Computed values

According to HSE06 hybrid DFT, interstitial gold in hexagonal La<sub>2</sub>O<sub>3</sub> (space group P-3m1, #164) (most stable configuration on the diffusion path) (remark: a rival form or path lies close; not checked against measurements) has a lowest principal value of the defect elastic dipole, q = +1, Fermi energy at the valence-band maximum (expansion positive) of 13.6 eV, a middle of the three eigenvalues of the elastic dipole P, charge state q = +1, Fermi level pinned at the VBM, P > 0 for expansion of 15.3 eV and a largest principal value of the elastic dipole tensor in charge state +1 with the Fermi level at the VBM (positive for lattice expansion) of 31.6 eV.
At the ωB97M-V//ωB97X-D3(BJ) level, the gas-phase protolysis SiHCl(CH3)2 + H2 → SiH2ClCH3 + CH4 shows an enthalpy change of the reaction at 298 K of -4.4 kJ/mol, a Gibbs free energy of reaction at 100 °C and 1 bar of -11.4 kJ/mol, a Gibbs free energy of reaction at 200 °C and 1 bar of -12.7 kJ/mol, a Gibbs free energy of reaction at 300 °C and 1 bar of -13.6 kJ/mol and a Gibbs free energy of reaction at 400 °C and 1 bar of -14.1 kJ/mol.
According to HSE06 hybrid DFT, substitutional yttrium on the hafnium site neighboring substitutional zirconium on the hafnium site in ferroelectric orthorhombic HfO<sub>2</sub> (charge 0, spin 1/2, about C1 symmetry, nucleus: Zr with 7 O at 2.04 to 2.25 Å, part of the defect, 4.38 Å from the atom with the most spin) (remark: the electron may be partly the host's own; the isotropic part lacks core polarization) has an anisotropic component (A∥ − A<sub>iso</sub>)/2 of the ⁹¹Zr hyperfine tensor of -0.14 MHz.
At the RPBE//rev-vdW-DF2 level, the reaction chd* → cyclo[CH2CHCHCHCHCH]* + H* on Rh(111) precovered with 1.3 hfac per nm² (1.57 nm² cell, chd: 1,3-cyclohexadiene, hfac: hexafluoroacetylacetonate) (remark: the clean surface's cell may differ in width; the clean surface's value is doubtful) shows a transition-state energy relative to that on the clean surface, both referenced to the gas phase of -0.05 eV.
According to ωB97M-V//ωB97X-D3(BJ), the gas-phase dissociative ionization e⁻ + Ti(NMe2)3(OSiH3) → Ti(NMe2)2(OSiH3) + NMe2⁺ (rearranged) + 2 e⁻ (remark: not checked against measurements) has a reaction threshold energy from thermochemistry at 0 K of 8.95 eV.
At the LC-ωPBE-D3(BJ)/SMD//B3LYP-D4 level, Si-O hydrolysis aided by F⁻ (aqueous, SiO<sub>2</sub> modeled as the cluster Si(OSiH<sub>3</sub>)<sub>3</sub>-OH) (associative pathway, 3 additional explicit waters, etchant concentration 1 mol/L) (remark: this method missed its lab check) shows a ΔG of the product complex vs. separated reactants (25 °C) of 23.5 kJ/mol.
At the DD-r²SCAN level, interstitial hydrogen neighboring interstitial oxygen in beta-Ga<sub>2</sub>O<sub>3</sub> (total magnetic moment 1 μB for q = 0 and 0 μB for q = -1, metastable configuration at q = 0) (remark: one charge is never the lowest (negative U); the host also self-traps holes; such values missed their lab check) shows a vertical emission energy for radiative hole capture at charge state -1 of 0.78 eV and a vertical photoionization energy for hole emission from charge state 0 of 4.99 eV.
According to HSE06-D3(BJ)//r²SCAN+rVV10, the reaction Sn* + 4 F* + 2 H(Me2amd)(g) → Sn vacancy + SnF2(Me2amd)2(g) + 2 HF(g) (Me2amd = N,N'-dimethylacetamidinate) at a top Sn atom (originally bonded to 6 F) on (001) SnF<sub>4</sub> surface (cell area 1.65 nm²) (remark: r2SCAN+rVV10 missed its lab check on which materials etch) has an overall reaction energy, normalized per atom removed of 3.21 eV.
At the HSE06 hybrid DFT level, substitutional lanthanum on the hafnium site neighboring silicon on the hafnium site in hafnon (HfSiO<sub>4</sub>) (charge -2, spin 1/2, about C1 symmetry, nucleus: O with 1 Si at 1.59 Å and 1 Hf at 2.09 Å, 2.66 Å from the atom with the most spin) shows a ¹⁷O hyperfine coupling (A<sub>xx</sub> + A<sub>yy</sub> + A<sub>zz</sub>)/3 of -80.6 MHz, a ¹⁷O dipolar hyperfine coupling T (A∥ = a<sub>iso</sub> + 2T) of -6.17 MHz, a ¹⁷O quadrupole coupling constant of -2.64 MHz, a η of 0.44, a ∫(ρ↑ − ρ↓) dV over the atom's Voronoi cell of 0.061 electrons and a s contribution to the site's PAW-sphere spin magnetisation of 0.009 electrons.
At the r2SCAN meta-GGA level, Mo substituting for Ru at the coincidence interface of RuAl(110) with Si-terminated 3C-SiC(111) (substituting on the most open Ru site, one solute atom per 1.64 nm², matched at 13:20 surface cells, rotated by 16.1°, SiC strained by 0.8% and -1.3%) (remark: not checked against measurements; an idealized interface, with no sites tried inside the SiC; the host has moments that may be an artifact) shows an energy change on moving the solute from a substitutional site in bulk RuAl to the segregation site of -0.37 eV.
At the PBEsol on HSE06 geometries level, substitutional germanium on the yttrium site neighboring an oxygen-site vacancy in cubic Y<sub>2</sub>O<sub>3</sub> (space group Ia-3, #206) (charge 0, spin 1/2, on the Y site with 6 O at a mean 2.28 Å, about C1 symmetry, nucleus: Y with 5 O at 2.16 to 2.35 Å, 3.68 Å from the atom with the most spin) (remark: this charge is never the stable one) shows a ∫(ρ↑ − ρ↓) dV over the atom's Voronoi cell of 0.062 electrons.
At the DD-PBE0 on HSE06 geometries level, P on Si's site next to a vacancy of Si in 3C-SiC (space group F-43m) (3C polytype, charge -1, spin 1, about Cs symmetry, nucleus: Si with 4 C at 1.82 to 1.92 Å, 1.82 Å from the atom with the most spin, mean of 2 alike) shows a ∫(ρ↑ − ρ↓) dV over the atom's Voronoi cell of 0.011 electrons.
At the optB88-vdW on rev-vdW-DF2 geometries level, an ordered monolayer of the carboxylic acid C7H6O2 (R-COOH → RCOO* + ½ H2, R = phenyl) on bare ZrN(100) (3.82 molecules per nm², 2 per cell) (remark: this kind of calculation missed its lab check; such changes were mostly too negative; noisy by about 0.05 eV) shows a work function shift relative to the uncoated surface of -0.01 eV.
According to transition-state theory with Eckart tunneling on PBE0-D3(BJ)//ωB97X-D3(BJ), the addition reaction RuO<sub>4</sub> + GeH<sub>4</sub> → RuO<sub>2</sub>(GeH<sub>3</sub>O)(OH) in the gas phase (remark: not checked against measurements; may be far slower at low pressure) has a common logarithm of the high-pressure limiting rate coefficient in cm³ molecule⁻¹ s⁻¹ at 100 °C of -14.8, a common logarithm of the high-pressure limiting rate coefficient in cm³ molecule⁻¹ s⁻¹ at 200 °C of -14.3, a common logarithm of the high-pressure limiting rate coefficient in cm³ molecule⁻¹ s⁻¹ at 300 °C of -13.9 and a common logarithm of the high-pressure limiting rate coefficient in cm³ molecule⁻¹ s⁻¹ at 400 °C of -13.5.
According to HSE06 (relaxed in HSE06), substitutional N on the O site in amorphous Ga-Zn-O (Ga:Zn = 1:2) (oxygen position formerly bound to gallium (1.77 Å) and zinc (1.90, 1.96 Å), electron chemical potential at the CBM, atomic references ½N<sub>2</sub> and ½O<sub>2</sub>) (remark: a learned potential made the glass; not checked against measurements, and a related check on crystals missed; one site in one model) has a formation energy in charge state +1 of 5.50 eV, a formation energy in charge state 0 of 4.58 eV and a formation energy in charge state -1 of 3.78 eV.
According to r2SCAN meta-GGA, an O atom (bonded to 3 In; 3.23 Å from the defect) at interstitial H (charge +1; as a hydroxyl; nearest metals In at 2.5 Å, In at 2.6 Å, In at 2.8 Å, Ga at 2.8 Å and In at 3.1 Å) in a-InGaO (In:Ga = 2:1) (remark: not checked against measurements; a learned potential made the glass; without the cell's charged background, about 0.2 eV higher per unit of positive charge; with the core hole its sign may differ) has an initial-state O 1s core-level shift (CLS) from the mean O binding energy in the defect-free film of -0.28 eV and an O 1s binding energy shift in the initial-state approximation, relative to the same atom without the defect of 0.08 eV.
At the ωB97M-V/SMD//B3LYP-D4 level, the aqueous oxidation of the Si-H bond of Si-H on the dimer of a nine-atom cage cut from Si(100) and capped with H (a cluster model of silicon) by H2SO5 (microsolvated by 3 additional waters, 1 M etchant with its components preassociated, oxidation in a single step) (remark: this method missed its lab check; probably too high, as this functional overestimates saddles with a long O-O bond) shows an electronic energy of the transition state relative to the separated reactants (Si-O forms, H-O forms, Si-H breaks, O-O breaks and H transfer) of 97.6 kJ/mol.
At the r2SCAN meta-GGA level, F_O in amorphous In-Ga-Zn-O (In:Ga:Zn = 2:1:3) (remark: a learned potential made the glass; not checked against measurements; some of the neutral vacancies are shallow in r2SCAN, and may ionise in a larger cell) shows a standard deviation over sites of the Fermi level, counted upwards from the conduction band minimum, at which the ion takes two electrons and parts into a neutral O vacancy and a distant ion (charge +1) of 0.30 eV.
At the PBEsol + Landauer transport level, Co substituting for Al at the Σ5 (310)[001] symmetric tilt grain boundary in θ-CuAl2 (solute coverage of 2.2 nm⁻²) (remark: the same calculation in r2SCAN missed its lab check on pure metals' clean boundaries; may include another fault beside the boundary; may not be converged) shows a change in specific resistance relative to the clean grain boundary of 0.23 fΩ m², a resistance–area product (RA) of 0.677 fΩ m², a mean electron reflection probability of 39.3 % and a Landauer G/A of 0.5801 ×10¹⁵ S/m².
According to HSE06 on r²SCAN geometries, an H atom (of a hydroxyl; nearest O at 0.997 and 1.70 Å; its O has Zn at 2.03 Å (which has 5 O), Zn at 2.06 Å (4 O), In at 2.33 Å (6 O)) at interstitial H (charge +1; as a hydroxyl; nearest metals Zn at 2.4 Å, In at 2.5 Å, Zn at 2.5 Å, In at 2.6 Å and Zn at 2.7 Å) in amorphous mixed oxide of indium, gallium and zinc in the atomic proportions 1:1:4 (remark: such values missed their lab check, which had only other elements; a learned potential made the glass; includes a lasting rearrangement of the glass) has a ²H quadrupole coupling C_Q (eQV_zz/h) of 0.199 MHz and a quadrupole asymmetry parameter η of 0.09.
At the LAK with a full core hole on r²SCAN geometries level, an O atom (neighbours Ga at 1.87 Å (which has 5 O), Ga at 1.89 Å (4 O), Zn at 2.00 Å (4 O), In at 2.24 Å (6 O)) in amorphous InGaZnO4 (cooled at 3 K/ps) (defect-free, quenched sample 8, 1 eV broadening, energy scale calibrated to ZnO's measured peak) (remark: such values missed their lab check; a learned potential made the glass) shows an onset energy of the oxygen K-edge NEXAFS spectrum at the 0.25 Mb level of 532.98 eV, a centre of gravity of the oxygen K-edge X-ray absorption spectrum over 528–548 eV of 538.96 eV, an O K-edge XAS peak position (1st of 2 peaks) of 535.3 eV and an O K-edge NEXAFS peak energy (2nd peak out of 2) of 544.3 eV.
At the r2SCAN meta-GGA level, interstitial oxygen in the Σ5 (210)[001] symmetrical tilt grain boundary of face-centred cubic Cu (30-site bicrystal (narrowest width 3.6 Å, GBs 12 Å apart) with one O per 0.14 nm² of GB, stretched normal to the GB plane at 0 K with the lateral cell vectors frozen, strain defined with respect to the clean GB cell's length) (remark: less sure, as a step didn't converge; a rearranged structure's, as it gave way in part first, so it may depend much on the loading steps) shows a bond length of the Cu–Cu neighbors most stretched under load at peak stress of 5.97 angstrom.
According to DD-r²SCAN, substitutional nitrogen on the oxygen site in anatase TiO<sub>2</sub> (space group I4<sub>1</sub>/amd, #141) (N↑ − N↓ equivalent to 0 μB at q = +7 and 1 μB at q = +6) (remark: it has rearranged away from the named sites; the same atoms are lower as another defect; one charge is never the lowest (negative U); an unsure charge correction; one vibration describes it poorly; such values missed their lab check) has a S<sub>HR</sub> in charge state +7, from the geometry of charge state +6 of 64, a ħω_eff, charge state q = +7, along the +7/+6 configuration coordinate of 27 meV, a S<sub>HR</sub> in charge state +6, from the geometry of charge state +7 of 43 and a ħω_eff, charge state q = +6, along the +7/+6 configuration coordinate of 37 meV.
According to LAK with a full core hole on r²SCAN geometries, an O atom (neighbours Ga at 1.84 Å (which has 5 O), In at 2.09 Å (5 O), In at 2.17 Å (6 O)) in amorphous mixed oxide of indium, gallium and zinc in the atomic proportions 4:1:1 (no defects, quench #6, broadening = 1 eV, energy calibrated to expt. ZnO peak) (remark: such values missed their lab check; a learned potential made the glass) has an onset energy of the oxygen K-edge NEXAFS spectrum at the 0.25 Mb level of 531.76 eV, a centre of gravity of the oxygen K-edge X-ray absorption spectrum over 528–548 eV of 538.42 eV, an O K-edge XAS peak position (1st of 2 peaks) of 533.5 eV and an O K-edge NEXAFS peak energy (2nd peak out of 2) of 539.1 eV.
At the DD-PBE0 on HSE06 geometries level, C on O's site next to F on O's site in monoclinic ZrO2 (space group P21/c) (charge 0, spin 1/2, on the O site with 4 Zr at a mean 2.21 Å and the O site with 3 Zr at a mean 2.09 Å, about C1 symmetry, nucleus: O with 4 Zr at 2.14 to 2.30 Å, 2.75 Å from the atom with the most spin) (remark: this charge is never the stable one; the sign means little, as η is near 1) shows a ¹⁷O quadrupole coupling constant of -0.65 MHz.
At the r²SCAN with HSE06 band edges level, substitutional boron on the aluminum site in Ga<sub>3</sub>AlP<sub>4</sub> (space group P-43m, #215) (atomically ordered alloy, each species in equilibrium with its pure elemental phase) (remark: not checked against measurements) shows an energy of defect formation with the Fermi level at the gap centre of 1.75 eV and a ground-state defect charge for E<sub>F</sub> − E<sub>V</sub> = E<sub>g</sub>/2 of 0.00 e.
According to HSE06 hybrid DFT, an oxygen-site vacancy neighboring an oxygen-site vacancy in rutile GeO<sub>2</sub> (charge +1, spin 1/2, about C2h symmetry, nucleus: O with 3 Ge at 1.87 to 1.88 Å, 4.36 Å from the atom with the most spin, mean of 4 alike) has a p-projected spin magnetization within the atom's PAW sphere of 0.003 electrons.
At the r2SCAN meta-GGA level, an In atom (bonded to 5 O; 2.95 Å from the defect) at an O vacancy holding one H (charge +1; as H on metal; the missing O was bonded to 4 In; nearest metals In at 2.0 Å, In at 2.1 Å, In at 2.2 Å, In at 2.9 Å and In at 3.5 Å) in amorphous In2O3 (remark: such values missed their lab check, which had only other elements; a learned potential made the glass) shows a QCC C_Q for In-115 of -362 MHz and a quadrupole asymmetry parameter η of 0.41.
At the r²SCAN with HSE06 band edges level, interstitial magnesium in ZrSiO<sub>4</sub> (space group I4<sub>1</sub>/amd, #141) (optimal growth conditions for doping, Mg at -1.48 eV on a chemical-potential scale where the pure element is 0) (remark: a lower state may be missing; not checked against measurements) shows a formation energy (charge +2, Fermi level at VBM) of -5.48 eV, a formation energy (charge +1, Fermi level at VBM) of -0.19 eV, a formation energy (charge 0, Fermi level at VBM) of 5.14 eV and an energy of defect formation with the Fermi level at the gap centre of 0.97 eV.
According to r²SCAN+rVV10, one Cl2 molecule in standard-density a-SiO<sub>2</sub> network prepared by the bond-switch technique (at one cell's bottleneck, in a ring of 7 Si and 7 O atoms, centred 1.94 Å from the nearest atom of the undisturbed glass, closest contact Cl to O 2.66 Å, at the transition state) (remark: the glass is a bond-switching model) has a net AIM charge on the molecule of 0.01 e, a bond length r of the molecule of 1.985 angstrom, a maximum displacement d<sub>max</sub> of any glass atom of 0.66 angstrom and a glass strain energy of 1.10 eV.
According to r2SCAN meta-GGA, a Ga dangling bond (backed by three N) with the Ga replaced by Ge, near the interface of SiO<sub>2</sub> on the polar faces of GaN (0.6 Å deep in GaN, interface 1, Ga-face (0001) GaN/SiO<sub>2</sub>) (remark: one site in one model; the same calculation in HSE06 missed its lab check) has a (+1/0) charge transition level above the VBM of GaN of 1.17 eV.
According to HSE06 ΔSCF on r²SCAN+rVV10 geometries, a surface O atom (bonded to Zn, and to Sn of the adsorbate; 0.7 Å above the adsorbate-free surface's top heavy atom) beside the adsorbed product of the step O-SnMe(NMe2)2* + H2O → O-SnMe(NMe2)(OH)* + HNMe2 (earlier: SnMe(NMe2)3 binds at O-H and loses NMe2 as HNMe2) on hydroxylated (0001) surface of wurtzite ZnO with 5.6 bridging OH groups per nm² (0.92 nm⁻² coverage) (remark: its lab check passed, but had no case like this; the slab has an unscreened polarization field; the slab's own field lowers the top's lines by roughly 0.2 eV against the substrate's; the product may have lower forms) has an O 1s binding energy (referenced to the vacuum level of the adsorbate-free surface, calibrated to one measured line) of 531.97 eV and an O 1s CLS relative to the substrate component of -1.15 eV.